Computed values

KLiMnCl6 (P312), (11-20) surface, 12.5 Å film by DFT-HSE06 → magnetic moment 0.33 μ_B/atom
rhombohedral RuCo2Ni (R3m), (11-20) face, thickness t = 7.6 Å by DFT-r2SCAN → magnetic moment 1.38 μ_B/atom